Calculated properties

We ran CCSD(T)//ωB97X-D3(BJ) on the gas-phase dissociative electron attachment e⁻ + GeMe2(NH2) → GeMe2⁻ + NH2 (remark: not checked against measurements) and found that its thermochemical threshold energy at 0 K is 1.99 eV.